Relaxed structures from a DFT study of Rh on Zr's site in HfZrO4 (P21)

They can include metastable forms and reference structures, such as a clean host or a free molecule. Learned potentials proposed many of the starting structures, and made any amorphous part.

A periodic cell (Hf16O64RhZr15, charge +3, atomic moments summing to 1.9 μB), relaxed in r2SCAN with forces of up to 0.14 eV/Å left:
96
Lattice="-0.0046 0 10.5321 10.0993 0 5.2652 -0.0023 10.1551 5.266" pbc="T T T"
O 2.172 0.717 1.938
Rh 1.235 2.347 2.21
O 2.541 3.151 3.265
O 0.221 1.458 3.692
O 5.254 1.261 3.887
O 0.17 6.393 3.887
O 2.863 0.722 4.538
O 7.917 0.734 4.562
O 2.83 5.814 4.553
Hf 3.849 2.463 5.18
Hf 1.153 5.104 5.474
O 2.2 3.3 5.95
O 7.244 3.309 5.978
O 2.217 8.388 5.988
O 9.992 1.29 6.401
O 4.86 1.259 6.481
O 4.84 6.331 6.478
O 4.853 3.792 6.704
O 2.203 0.732 7.182
O 7.241 0.748 7.167
O 2.141 5.818 7.228
O 7.222 5.77 7.168
Zr 1.177 7.646 7.746
Zr 1.187 2.527 7.759
Zr 6.238 2.558 7.758
Zr 6.254 7.599 7.754
Zr 8.919 0.039 8.057
Zr 3.836 5.089 8.088
Zr 8.961 5.053 8.146
Zr 3.965 10.112 8.101
O 7.902 3.265 8.637
O 2.892 8.33 8.629
O 7.929 8.351 8.63
O 2.862 3.266 8.661
O 0.15 1.269 9.071
O 5.239 1.265 9.147
O 5.205 6.344 9.14
O 0.171 6.383 9.168
O 5.252 8.883 9.346
O 0.205 8.974 9.327
O 0.121 3.823 9.429
O 5.237 3.809 9.352
O 10.073 3.97 9.573
O 2.844 0.739 9.847
O 7.939 0.735 9.817
O 7.812 5.888 9.829
O 2.833 5.807 9.873
Hf 3.922 2.503 10.344
Hf 8.889 2.57 10.407
Hf 3.866 7.611 10.377
Hf 8.919 7.646 10.377
Hf 1.145 5.089 10.723
Hf 6.172 5.083 10.718
Hf 1.221 10.145 10.718
Hf 6.243 10.147 10.718
O 2.123 3.158 11.202
O 7.208 3.321 11.262
O 2.209 8.366 11.256
O 7.255 8.377 11.269
O 9.944 1.262 11.66
O 4.843 1.246 11.753
O 4.837 6.351 11.771
O 9.868 6.363 11.757
O 9.922 8.92 11.916
O 4.762 3.791 11.953
O 4.879 8.885 11.954
O 9.922 3.793 12.071
O 7.218 0.767 12.44
O 2.137 5.773 12.454
O 7.214 5.795 12.483
Zr 6.195 2.554 13.006
Zr 1.178 7.609 13.014
Zr 6.246 7.645 13.031
Zr 8.901 -0.001 13.284
Zr 3.851 5.151 13.326
Zr 3.88 10.133 13.34
Zr 8.941 5.09 13.356
O 7.854 3.298 13.92
O 2.879 8.323 13.899
O 7.959 8.344 13.9
O 5.23 6.338 14.407
O 5.033 3.785 14.607
O 0.185 8.892 14.571
O 5.248 8.879 14.619
O 7.82 5.871 15.132
Hf 8.853 2.521 15.601
Hf 3.878 7.61 15.649
Hf 8.949 7.673 15.652
Hf 1.166 10.097 15.876
Hf 6.123 5.037 15.983
Hf 6.251 10.146 15.975
O 7.281 8.392 16.538
O 9.858 6.305 17.003
O 4.899 8.864 17.22
O 9.932 8.871 17.198
O 10.034 3.751 17.377

A periodic cell (Hf16O64RhZr15, charge -4, atomic moments summing to 1 μB), relaxed in r2SCAN with forces of up to 0.13 eV/Å left:
96
Lattice="-0.0046 0 10.5321 10.0993 0 5.2652 -0.0023 10.1551 5.266" pbc="T T T"
O 2.07 0.266 1.973
Rh 2.288 2.199 2.65
Zr 3.881 0.008 2.812
O 2.608 3.856 3.774
O 0.179 6.376 3.785
O 5.311 1.264 3.921
O 0.154 1.24 4.027
O 7.886 0.717 4.567
O 2.895 0.58 4.669
Hf 3.791 2.486 4.952
Hf 1.323 4.931 5.335
Hf 1.109 0.029 5.455
Hf 6.217 0.027 5.465
O 7.181 3.231 5.94
O 2.161 8.28 5.91
O 2.19 3.133 6.056
O 9.804 1.192 6.446
O 4.806 1.307 6.477
O 4.87 6.377 6.453
O 4.86 3.855 6.686
O 7.181 0.692 7.213
O 2.168 5.705 7.168
O 7.207 5.763 7.185
O 2.096 0.656 7.258
Zr 6.188 2.549 7.734
Zr 1.208 7.603 7.678
Zr 6.248 7.606 7.738
Zr 1.182 2.543 7.812
Zr 3.857 0.058 8.068
Zr 9.012 0.09 8.073
Zr 8.963 5.014 8.056
Zr 3.861 5.082 8.09
O 2.918 3.231 8.643
O 7.884 3.216 8.606
O 2.949 8.207 8.565
O 7.949 8.32 8.59
O 5.21 1.287 9.139
O 0.164 6.347 9.082
O 5.231 6.345 9.119
O 0.169 1.284 9.188
O 0.237 3.813 9.333
O 0.221 8.869 9.314
O 5.255 8.884 9.343
O 5.238 3.822 9.38
O 10.055 3.938 9.5
O 7.868 0.747 9.819
O 2.833 5.83 9.827
O 7.854 5.861 9.813
O 2.822 0.776 9.904
Hf 8.941 2.531 10.381
Hf 3.844 7.623 10.355
Hf 8.949 7.57 10.354
Hf 3.849 2.558 10.46
Hf 1.118 0.003 10.748
Hf 6.246 0.004 10.692
Hf 6.229 5.093 10.708
Hf 1.161 5.06 10.77
O 7.249 8.347 11.212
O 2.176 8.36 11.211
O 7.268 3.308 11.271
O 2.28 3.442 11.259
O 4.938 1.272 11.716
O 9.95 6.293 11.662
O 4.893 6.395 11.701
O 9.855 1.286 11.833
O 9.875 8.824 11.934
O 4.86 8.92 11.948
O 9.962 3.779 12.009
O 4.902 3.859 11.984
O 2.203 5.92 12.432
O 7.215 0.698 12.461
O 7.241 5.818 12.457
Zr 6.229 2.558 13.025
Zr 1.178 7.673 12.997
Zr 6.262 7.665 12.98
Zr 8.952 5.067 13.297
Zr 8.901 0.032 13.375
Zr 3.843 5.153 13.371
O 7.949 3.247 13.9
O 2.905 8.402 13.864
O 7.949 8.351 13.873
O 5.256 6.38 14.387
O 5.215 3.81 14.572
O 0.182 8.9 14.603
O 5.266 8.926 14.577
O 7.898 5.81 15.101
O 2.858 6.04 15.119
Hf 8.934 7.611 15.598
Hf 3.891 7.688 15.632
Hf 8.96 2.567 15.704
Hf 6.216 5.066 15.977
O 7.251 8.336 16.485
O 9.935 6.415 16.98
O 9.748 3.915 17.062
O 4.884 8.9 17.197
O 9.889 8.919 17.187

A periodic cell (Hf16O64RhZr15, charge -4, atomic moments summing to 1 μB), relaxed in r2SCAN with forces of up to 0.16 eV/Å left:
96
Lattice="-0.0046 0 10.5321 10.0993 0 5.2652 -0.0023 10.1551 5.266" pbc="T T T"
Zr 3.799 0.014 2.756
O 3.001 3.248 3.356
O 0.187 6.438 3.828
O 5.246 1.292 3.862
O 0.145 1.282 3.976
O 0.043 3.976 4.18
O 7.879 0.765 4.534
O 2.865 5.762 4.526
O 2.893 0.705 4.582
Hf 3.876 2.565 5.046
Hf 6.221 0.026 5.417
Hf 1.135 0.1 5.386
Hf 1.168 5.116 5.418
O 2.108 8.155 5.809
O 7.215 3.253 5.949
O 2.192 3.28 5.957
O 9.841 1.246 6.427
O 4.849 6.342 6.425
O 4.846 1.276 6.459
O 4.85 3.817 6.679
O 2.128 0.715 7.191
O 7.2 0.707 7.174
O 2.14 5.761 7.202
O 7.205 5.787 7.184
O 1.857 10.119 7.393
Zr 6.212 2.548 7.739
Zr 1.177 2.597 7.737
Zr 6.212 7.627 7.705
Zr 1.208 7.727 7.674
Zr 3.864 0.017 8.03
Zr 9.001 0.111 8.043
Zr 8.976 5.064 8.04
Zr 3.839 5.079 8.095
O 2.896 3.185 8.647
O 7.915 3.257 8.582
O 2.985 8.199 8.551
O 7.925 8.359 8.56
O 0.193 1.336 9.143
O 5.209 1.265 9.116
O 0.167 6.423 9.097
O 5.226 6.353 9.085
O 0.275 3.869 9.31
O 0.187 8.92 9.289
O 5.236 8.919 9.293
O 5.231 3.816 9.351
O 2.891 0.588 9.84
O 7.855 0.764 9.791
O 2.825 5.882 9.793
O 7.869 5.864 9.808
Hf 8.975 2.573 10.319
Hf 3.86 7.624 10.338
Hf 8.9 7.634 10.32
Hf 3.759 2.452 10.47
Hf 6.215 0.003 10.658
Hf 6.233 5.051 10.681
Hf 1.133 5.187 10.737
O 7.304 3.295 11.24
O 7.198 8.348 11.173
O 2.171 8.417 11.163
O 2.473 3.786 11.31
O 4.921 1.242 11.72
O 4.867 6.331 11.656
O 9.893 6.373 11.706
O 9.878 1.349 11.788
O 4.85 8.885 11.91
O 9.806 8.867 11.852
O 4.988 3.791 11.983
O 9.943 3.854 11.973
O 7.215 0.696 12.425
Rh 1.944 2.069 12.398
O 7.232 5.806 12.443
O 2.134 5.998 12.448
Zr 6.278 2.549 13.026
Zr 6.225 7.614 12.969
Zr 1.142 7.745 12.956
Zr 3.741 4.991 13.222
Zr 8.914 0.085 13.336
Zr 8.947 5.129 13.31
O 2.898 8.335 13.816
O 7.923 8.357 13.835
O 7.994 3.276 13.882
O 5.197 6.337 14.324
O 0.157 8.96 14.54
O 5.308 3.816 14.611
O 5.25 8.88 14.551
O 7.889 5.85 15.085
Hf 3.869 7.575 15.55
Hf 8.907 7.675 15.574
Hf 8.992 2.611 15.675
Hf 6.223 5.075 15.959
Hf 1.145 10.145 15.987
O 7.212 8.347 16.459
O 9.782 3.974 17.026
O 9.879 6.489 16.998
O 4.811 8.872 17.144
O 9.869 8.994 17.129

A periodic cell (Hf16O64RhZr15, charge -4, atomic moments summing to 1 μB), relaxed in r2SCAN with forces of up to 0.17 eV/Å left:
96
Lattice="-0.0046 0 10.5321 10.0993 0 5.2652 -0.0023 10.1551 5.266" pbc="T T T"
Zr 3.792 0.006 2.778
O 2.998 3.259 3.377
O 5.244 1.289 3.882
O 0.188 6.428 3.856
O 0.146 1.276 4.001
O 0.039 3.968 4.201
O 2.893 0.699 4.606
O 7.881 0.754 4.558
O 2.865 5.762 4.558
Hf 3.872 2.561 5.063
Hf 6.218 0.023 5.439
Hf 1.132 0.092 5.408
Hf 1.163 5.111 5.439
O 2.106 8.153 5.834
O 7.208 3.244 5.968
O 2.186 3.268 5.976
O 9.844 1.242 6.45
O 4.845 1.271 6.482
O 4.848 6.338 6.452
O 4.844 3.812 6.693
O 2.126 0.705 7.215
O 7.2 0.698 7.197
O 2.136 5.751 7.226
O 7.201 5.778 7.21
O 1.844 10.105 7.426
Zr 6.209 7.622 7.729
Zr 1.201 7.721 7.699
Zr 6.209 2.543 7.758
Zr 1.174 2.591 7.758
Zr 3.862 0.011 8.051
Zr 9.005 0.107 8.065
Zr 3.837 5.073 8.116
Zr 8.974 5.053 8.063
O 7.916 3.243 8.601
O 2.984 8.186 8.573
O 7.924 8.35 8.583
O 2.9 3.175 8.659
O 5.208 1.259 9.137
O 5.225 6.348 9.114
O 0.166 6.415 9.122
O 0.193 1.328 9.167
O 0.267 3.861 9.327
O 0.185 8.911 9.312
O 5.236 8.914 9.315
O 5.234 3.812 9.365
O 7.857 0.753 9.815
O 2.828 5.868 9.819
O 7.867 5.856 9.833
O 2.89 0.579 9.864
Hf 8.972 2.565 10.342
Hf 8.9 7.627 10.341
Hf 3.86 7.619 10.359
Hf 3.757 2.446 10.491
Hf 6.228 5.046 10.702
Hf 1.131 5.175 10.758
O 7.195 8.339 11.195
O 2.17 8.404 11.186
O 7.296 3.288 11.258
O 2.435 3.745 11.303
O 4.924 1.236 11.742
O 4.865 6.329 11.685
O 9.889 6.367 11.732
O 9.877 1.342 11.81
O 4.85 8.882 11.931
O 9.801 8.861 11.872
O 4.97 3.787 11.995
O 9.937 3.848 11.992
O 7.215 0.691 12.448
Rh 1.943 2.05 12.432
O 7.225 5.795 12.469
O 2.135 5.977 12.472
Zr 6.27 2.545 13.041
Zr 6.227 7.612 12.992
Zr 1.143 7.733 12.978
Zr 3.757 5.003 13.263
Zr 8.944 5.119 13.334
Zr 8.915 0.078 13.357
O 2.901 8.322 13.837
O 7.989 3.265 13.901
O 7.925 8.345 13.858
O 5.199 6.334 14.354
O 5.308 3.816 14.625
O 5.251 8.876 14.572
O 0.159 8.951 14.56
O 7.89 5.841 15.11
Hf 3.869 7.577 15.578
Hf 8.906 7.667 15.599
Hf 8.987 2.603 15.694
Hf 6.215 10.153 15.946
Hf 6.223 5.069 15.985
Hf 1.143 10.136 16.01
O 7.21 8.34 16.484
O 9.77 3.969 17.044
O 9.878 6.479 17.025
O 4.809 8.867 17.165
O 9.869 8.986 17.152

A periodic cell (Hf16O64RhZr15, charge -4, atomic moments summing to 1.1 μB), relaxed in r2SCAN with forces of up to 0.20 eV/Å left:
96
Lattice="-0.0046 0 10.5321 10.0993 0 5.2652 -0.0023 10.1551 5.266" pbc="T T T"
O 2.113 0.23 1.966
Rh 1.195 3.506 2.528
O 3.107 3.116 3.337
O 5.281 1.256 3.909
O 0.244 6.426 3.863
O 0.121 1.273 3.986
O 0.019 3.919 4.262
O 7.87 0.699 4.548
O 2.88 5.776 4.547
O 2.89 0.712 4.608
Hf 3.894 2.535 5.084
Hf 1.136 0.11 5.402
Hf 1.174 5.109 5.422
O 7.159 3.191 5.924
O 2.187 3.274 5.933
O 2.128 8.165 5.873
O 9.817 1.214 6.413
O 4.856 6.333 6.447
O 4.84 1.247 6.499
O 4.857 3.807 6.663
O 2.134 0.733 7.209
O 7.198 0.688 7.206
O 2.14 5.751 7.198
O 7.219 5.77 7.177
Zr 6.24 2.532 7.721
Zr 1.187 2.593 7.748
Zr 6.238 7.587 7.743
Zr 1.207 7.666 7.713
Zr 3.847 0.031 8.083
Zr 9.005 0.103 8.058
Zr 9.019 5.043 8.065
Zr 3.858 5.083 8.063
Zr 3.829 10.128 8.114
O 2.949 3.21 8.572
O 7.927 3.232 8.594
O 2.946 8.203 8.611
O 7.939 8.332 8.59
O 0.171 1.314 9.133
O 5.222 1.263 9.148
O 5.233 6.322 9.1
O 0.172 6.392 9.131
O 0.276 3.836 9.282
O 5.265 3.809 9.329
O 0.216 8.912 9.307
O 5.218 8.852 9.386
O 7.838 0.737 9.833
O 2.839 5.791 9.785
O 7.903 5.868 9.814
O 2.826 0.775 9.873
Hf 8.913 2.515 10.375
Hf 3.89 2.556 10.381
Hf 3.801 7.545 10.431
Hf 8.938 7.635 10.353
Hf 6.263 5.079 10.686
Hf 6.207 10.134 10.727
Hf 1.144 0.025 10.765
Hf 1.168 5.065 10.8
O 7.246 3.272 11.248
O 2.316 3.422 11.18
O 7.247 8.341 11.225
O 2.181 8.499 11.185
O 4.963 6.346 11.669
O 9.895 6.359 11.731
O 4.822 1.266 11.767
O 9.866 1.325 11.807
O 4.915 3.817 11.923
O 9.882 8.866 11.924
O 9.925 3.832 11.983
O 4.858 8.868 11.993
O 2.389 6.185 12.26
O 7.183 0.71 12.456
O 7.253 5.774 12.458
Zr 6.212 2.562 13.033
Zr 6.242 7.596 13.013
Zr 1.174 7.731 12.954
Zr 3.71 4.962 13.291
Zr 8.962 5.1 13.34
Zr 8.901 0.051 13.351
O 7.962 3.246 13.87
O 7.947 8.342 13.871
O 2.874 8.398 13.896
O 5.202 6.341 14.362
O 5.314 3.818 14.592
O 5.239 8.888 14.616
O 0.165 8.952 14.589
O 7.891 5.847 15.098
Hf 8.942 2.539 15.627
Hf 3.874 7.584 15.597
Hf 8.931 7.651 15.602
Hf 6.234 5.067 15.965
Hf 6.193 10.15 15.986
O 7.236 8.35 16.493
O 9.608 3.946 16.919
O 9.944 6.449 17.031
O 4.847 8.858 17.215
O 9.882 8.967 17.159

A periodic cell (Hf32O128RhZr31, charge -1), relaxed in r2SCAN:
192
Lattice="10.1016 -10.1551 -0.0009 -10.1016 -10.1551 0.0009 -10.097 0 -10.5312" pbc="T T T"
Hf -19.013 -10.171 -10.38
Hf -13.972 -10.159 -10.356
Hf -3.869 -10.154 -10.355
Hf -8.927 -10.142 -10.362
Hf -13.985 -5.067 -10.355
Hf -8.926 -5.066 -10.351
Hf -13.969 -15.228 -10.349
Hf -8.943 -15.247 -10.322
O -7.903 -17.066 -9.873
O -12.944 -11.955 -9.831
O -2.859 -11.958 -9.83
O -7.897 -11.931 -9.837
O -12.95 -6.869 -9.822
O -7.895 -6.869 -9.823
O -2.848 -6.871 -9.836
O -7.907 -1.83 -9.848
O -0.174 -8.886 -9.353
O -5.248 -13.963 -9.336
O -10.3 -13.942 -9.33
O -15.35 -8.889 -9.325
O -10.293 -8.869 -9.328
O -5.247 -8.886 -9.335
O -10.299 -3.796 -9.324
O -5.244 -3.809 -9.332
O -10.271 -16.482 -9.105
O -5.229 -16.502 -9.14
O -15.316 -11.437 -9.121
O -10.285 -11.403 -9.131
O -5.231 -11.421 -9.118
O -0.193 -11.413 -9.139
O -10.283 -6.333 -9.109
O -5.234 -6.344 -9.126
O -7.943 -19.788 -8.569
O -12.988 -14.537 -8.599
O -7.944 -14.486 -8.619
O -2.895 -14.526 -8.604
O -12.992 -9.436 -8.61
O -7.943 -9.44 -8.606
O -2.881 -9.44 -8.612
O -7.952 -4.37 -8.594
Rh -8.845 -18.007 -8.322
Zr -13.944 -12.712 -8.054
Zr -8.927 -12.664 -8.066
Zr -3.874 -12.696 -8.052
Zr -13.975 -7.6 -8.06
Zr -8.917 -7.596 -8.059
Zr -3.868 -7.606 -8.063
Zr -8.917 -2.511 -8.066
Zr -11.24 -15.258 -7.71
Zr -6.307 -15.284 -7.735
Zr -16.292 -10.173 -7.711
Zr -11.283 -10.127 -7.726
Zr -6.234 -10.146 -7.731
Zr -1.154 -10.104 -7.725
Zr -11.287 -5.054 -7.724
Zr -6.237 -5.066 -7.729
O -7.264 -17.102 -7.234
O -12.259 -11.953 -7.188
O -7.216 -11.972 -7.186
O -2.156 -11.98 -7.192
O -12.268 -6.897 -7.181
O -7.208 -6.908 -7.183
O -2.193 -6.915 -7.185
O -7.187 -1.871 -7.191
O -4.894 -13.979 -6.677
O -9.918 -13.911 -6.674
O -14.952 -8.888 -6.666
O -9.92 -8.861 -6.664
O -4.865 -8.884 -6.667
O 0.216 -8.806 -6.72
O -9.921 -3.785 -6.665
O -4.884 -3.806 -6.669
O -4.892 -16.513 -6.468
O -9.908 -11.39 -6.463
O -4.856 -11.424 -6.459
O 0.199 -11.392 -6.472
O -9.912 -6.326 -6.457
O -4.863 -6.339 -6.456
O -14.943 -11.43 -6.449
O 0.007 -6.2 -6.287
O -7.269 -14.492 -5.962
O -2.213 -14.479 -5.964
O 2.887 -9.456 -5.951
O -12.302 -9.399 -5.958
O -7.251 -9.406 -5.963
O -2.18 -9.431 -5.971
O -7.253 -4.345 -5.954
O -2.241 -4.269 -5.972
Hf -6.288 -17.779 -5.483
Hf -11.279 -12.68 -5.44
Hf -6.232 -12.701 -5.446
Hf -1.176 -12.674 -5.444
Hf -11.28 -7.601 -5.43
Hf -6.223 -7.607 -5.428
Hf -1.163 -7.597 -5.435
Hf -6.23 -2.538 -5.427
Hf -8.95 -15.227 -5.081
Hf -3.902 -15.231 -5.107
Hf -13.983 -10.138 -5.085
Hf -8.927 -10.143 -5.09
Hf -3.87 -10.15 -5.1
Hf 1.177 -10.121 -5.119
Hf -8.934 -5.064 -5.089
Hf -3.873 -5.064 -5.096
O -2.857 -17.019 -4.567
O -7.9 -11.946 -4.565
O -2.851 -11.947 -4.564
O 2.193 -11.949 -4.573
O -7.904 -6.87 -4.564
O 2.183 -6.875 -4.561
O -2.843 -6.849 -4.553
O -2.844 -1.775 -4.551
O -5.25 -13.949 -4.069
O -0.204 -13.947 -4.067
O -10.296 -8.869 -4.064
O -5.242 -8.877 -4.067
O -0.188 -8.871 -4.078
O 4.846 -8.866 -4.071
O -5.246 -3.798 -4.062
O -0.21 -3.793 -4.06
O -5.243 -16.486 -3.865
O -0.184 -16.488 -3.858
O -10.279 -11.407 -3.856
O -5.229 -11.415 -3.861
O -0.184 -11.408 -3.872
O 4.868 -11.413 -3.856
O -5.239 -6.338 -3.857
O -0.166 -6.344 -3.764
O -2.896 -19.586 -3.336
O -7.945 -14.51 -3.32
O -2.904 -14.524 -3.348
O 2.151 -14.518 -3.339
O -7.941 -9.438 -3.337
O -2.889 -9.437 -3.35
O 2.155 -9.449 -3.344
O -2.898 -4.361 -3.331
Zr -3.885 -17.747 -2.803
Zr -8.92 -12.68 -2.798
Zr -3.867 -12.683 -2.8
Zr 1.179 -12.672 -2.802
Zr -8.918 -7.595 -2.792
Zr -3.865 -7.595 -2.802
Zr 1.188 -7.605 -2.777
Zr -3.868 -2.521 -2.793
Zr -6.236 -15.219 -2.469
Zr -1.191 -15.215 -2.467
Zr -11.288 -10.133 -2.464
Zr -6.229 -10.144 -2.468
Zr -1.183 -10.138 -2.476
Zr 3.866 -10.138 -2.47
Zr -6.242 -5.061 -2.459
Zr -1.187 -5.061 -2.452
O -2.164 -17.058 -1.921
O -7.208 -11.981 -1.921
O -2.156 -11.98 -1.928
O 2.892 -11.988 -1.924
O -7.202 -6.91 -1.924
O -2.167 -6.903 -1.905
O 2.895 -6.899 -1.914
O -2.161 -1.818 -1.914
O -4.872 -13.956 -1.404
O 0.176 -13.952 -1.404
O -9.917 -8.872 -1.408
O -4.864 -8.88 -1.404
O 0.172 -8.878 -1.402
O 5.232 -8.877 -1.402
O -4.877 -3.799 -1.403
O 0.179 -3.797 -1.393
O -4.855 -16.491 -1.195
O 0.187 -16.485 -1.197
O -9.907 -11.417 -1.203
O -4.853 -11.417 -1.198
O 0.195 -11.41 -1.203
O 5.239 -11.416 -1.191
O -4.851 -6.337 -1.203
O 0.188 -6.339 -1.159
O -2.207 -14.482 -0.704
O 2.841 -14.507 -0.689
O -7.241 -9.419 -0.691
O -2.204 -9.417 -0.698
O 2.841 -9.399 -0.705
O 7.914 -9.408 -0.685
O -2.208 -4.326 -0.686
O 2.853 -4.338 -0.688
Hf -1.165 -17.743 -0.161
Hf -6.217 -12.697 -0.169
Hf -1.17 -12.688 -0.171
Hf 3.87 -12.698 -0.162
Hf -6.206 -7.617 -0.17
Hf -1.182 -7.609 -0.16
Hf 3.879 -7.607 -0.167
Hf -1.181 -2.527 -0.16

A periodic cell (Hf32O128RhZr31, charge +1, atomic moments summing to 1.9 μB), relaxed in r2SCAN with forces of up to 0.11 eV/Å left:
192
Lattice="10.1016 -10.1551 -0.0009 -10.1016 -10.1551 0.0009 -10.097 0 -10.5312" pbc="T T T"
Hf -13.977 -15.222 -10.354
Hf -8.948 -15.224 -10.354
Hf -19.009 -10.193 -10.43
Hf -13.967 -10.168 -10.363
Hf -3.877 -10.153 -10.363
Hf -8.933 -10.15 -10.364
Hf -13.984 -5.069 -10.366
Hf -8.936 -5.068 -10.354
O -7.957 -17.144 -9.886
O -12.946 -11.955 -9.835
O -2.854 -11.952 -9.833
O -7.904 -11.949 -9.839
O -12.986 -6.873 -9.828
O -7.902 -6.866 -9.828
O -2.821 -6.85 -9.829
O -7.891 -1.792 -9.836
O -10.212 -19.003 -9.369
O -10.315 -13.985 -9.336
O -5.257 -13.957 -9.322
O -15.354 -8.9 -9.331
O -10.3 -8.877 -9.339
O -5.242 -8.884 -9.338
O -10.308 -3.786 -9.326
O -5.25 -3.808 -9.336
O -0.187 -11.39 -9.155
O -5.315 -16.516 -9.129
O -15.317 -11.44 -9.125
O -10.288 -11.425 -9.136
O -5.227 -11.418 -9.128
O -10.303 -6.337 -9.112
O -5.23 -6.344 -9.13
O -10.181 -16.527 -9.024
O -7.952 -19.688 -8.596
O -12.996 -14.534 -8.603
O -7.944 -14.523 -8.63
O -2.911 -14.526 -8.609
O -12.998 -9.428 -8.613
O -7.948 -9.447 -8.611
O -2.862 -9.425 -8.634
O -7.957 -4.358 -8.602
Rh -8.843 -17.94 -8.32
Zr -13.948 -12.714 -8.058
Zr -8.926 -12.673 -8.068
Zr -3.85 -12.667 -8.06
Zr -13.99 -7.608 -8.072
Zr -8.923 -7.598 -8.067
Zr -3.873 -7.597 -8.062
Zr -8.926 -2.512 -8.071
Zr -6.237 -15.16 -7.761
Zr -11.271 -15.245 -7.68
Zr -16.284 -10.185 -7.717
Zr -11.284 -10.135 -7.738
Zr -6.236 -10.142 -7.737
Zr -1.16 -10.101 -7.737
Zr -6.245 -5.068 -7.734
Zr -11.294 -5.048 -7.726
O -7.508 -17.175 -7.279
O -12.262 -11.956 -7.189
O -7.205 -11.995 -7.2
O -2.143 -11.962 -7.199
O -12.313 -6.876 -7.173
O -7.219 -6.906 -7.186
O -2.198 -6.904 -7.18
O -7.206 -1.841 -7.189
O 0.235 -8.748 -6.775
O -4.869 -13.958 -6.68
O -9.92 -13.911 -6.672
O -14.966 -8.884 -6.666
O -9.93 -8.86 -6.675
O -4.856 -8.884 -6.675
O -9.929 -3.774 -6.666
O -4.893 -3.802 -6.672
O -5.026 -16.51 -6.482
O -14.952 -11.424 -6.458
O -9.902 -11.391 -6.476
O -4.853 -11.421 -6.468
O 0.199 -11.366 -6.478
O -9.931 -6.323 -6.461
O -4.87 -6.337 -6.458
O 0.001 -6.193 -6.283
O -7.263 -14.512 -5.995
O -2.224 -14.47 -5.968
O -12.304 -9.404 -5.97
O -7.25 -9.412 -5.973
O -2.158 -9.426 -5.981
O 2.884 -9.445 -5.966
O -7.265 -4.334 -5.961
O -2.244 -4.271 -5.977
Hf -6.247 -17.825 -5.388
Hf -11.275 -12.672 -5.444
Hf -6.229 -12.691 -5.442
Hf -1.171 -12.668 -5.442
Hf -11.286 -7.606 -5.436
Hf -6.228 -7.611 -5.437
Hf -1.174 -7.584 -5.424
Hf -6.231 -2.542 -5.431
Hf -8.952 -15.211 -5.085
Hf -3.903 -15.245 -5.11
Hf -13.966 -10.157 -5.091
Hf -8.929 -10.14 -5.103
Hf -3.862 -10.147 -5.11
Hf 1.195 -10.139 -5.108
Hf -8.938 -5.069 -5.094
Hf -3.887 -5.061 -5.098
O -2.881 -17.033 -4.585
O -7.9 -11.95 -4.575
O -2.846 -11.943 -4.569
O 2.197 -11.945 -4.567
O -7.908 -6.871 -4.564
O 2.193 -6.872 -4.605
O -2.85 -6.842 -4.555
O -2.845 -1.778 -4.554
O -5.254 -13.963 -4.082
O -0.209 -13.95 -4.067
O -10.302 -8.872 -4.076
O -5.239 -8.882 -4.077
O -0.17 -8.876 -4.105
O 4.852 -8.88 -4.061
O -5.256 -3.799 -4.062
O -0.217 -3.793 -4.062
O -5.247 -16.504 -3.856
O -0.194 -16.492 -3.855
O -10.278 -11.412 -3.872
O -5.225 -11.424 -3.875
O -0.179 -11.41 -3.874
O 4.867 -11.417 -3.86
O -5.246 -6.343 -3.859
O -0.161 -6.346 -3.769
O -2.914 -14.54 -3.362
O -2.882 -9.43 -3.362
O 2.174 -9.438 -3.354
O -2.901 -19.59 -3.341
O -7.944 -14.516 -3.333
O 2.146 -14.522 -3.338
O -7.941 -9.437 -3.348
O -2.906 -4.365 -3.336
Zr -3.881 -17.75 -2.794
Zr -8.92 -12.69 -2.807
Zr -3.865 -12.691 -2.808
Zr 1.172 -12.678 -2.803
Zr -8.924 -7.604 -2.807
Zr -3.864 -7.597 -2.812
Zr 1.18 -7.61 -2.778
Zr -3.872 -2.53 -2.795
Zr -6.24 -15.218 -2.464
Zr -1.197 -15.209 -2.472
Zr -6.229 -10.156 -2.49
Zr 3.863 -10.155 -2.457
Zr -11.292 -10.147 -2.49
Zr -1.186 -10.146 -2.482
Zr -6.244 -5.065 -2.467
Zr -1.192 -5.066 -2.459
O -2.163 -17.064 -1.936
O -7.214 -11.983 -1.926
O -2.157 -11.987 -1.933
O 2.888 -11.994 -1.922
O -7.224 -6.904 -1.901
O -2.172 -6.904 -1.907
O 2.891 -6.902 -1.927
O -2.164 -1.823 -1.922
O -4.875 -13.957 -1.409
O 0.182 -13.959 -1.399
O -9.922 -8.889 -1.429
O -4.869 -8.882 -1.412
O 0.166 -8.88 -1.415
O 5.231 -8.883 -1.403
O -4.886 -3.804 -1.396
O 0.172 -3.804 -1.399
O -4.856 -16.498 -1.193
O 0.163 -16.492 -1.172
O -9.91 -11.43 -1.222
O -4.853 -11.421 -1.208
O 0.192 -11.416 -1.207
O 5.24 -11.421 -1.195
O -4.853 -6.341 -1.207
O 0.182 -6.344 -1.163
O -2.212 -14.483 -0.714
O 2.841 -14.511 -0.685
O -7.237 -9.432 -0.713
O -2.207 -9.419 -0.706
O 2.838 -9.406 -0.705
O 7.915 -9.409 -0.697
O -2.221 -4.327 -0.689
O 2.841 -4.334 -0.696
Hf -1.202 -17.769 -0.197
Hf -6.215 -12.699 -0.177
Hf -1.178 -12.691 -0.175
Hf 3.867 -12.689 -0.17
Hf -6.181 -7.646 -0.205
Hf -1.193 -7.61 -0.164
Hf 3.871 -7.608 -0.166
Hf -1.184 -2.532 -0.172
